DFT results

In₂ZnSe₄ in No. 156
functional: HSE06+D3
computed direct band gap: 0.83 eV
mass per unit volume: 5.74 g/cm3
observed: In2ZnSe4 (defect chalcopyrite, I-4): density 5.44 g/cm³; In2ZnSe4 (phase not stated): smallest direct gap 2.0 eV

NiGe₂ in No. 64
functional: r²SCAN
solar absorptivity of a planar surface: 39 %
plasmonic figure of merit −ε′/ε″ at 300 nm: 0.34
reflectivity R(λ = 300 nm): 60 %
daylight transmittance at a film thickness of 10 nm: 15 %
reflectance difference between polarizations at 300 nm: 2 points
principal plasma energy ratio ħω_p,mid/ħω_p,max: 0.98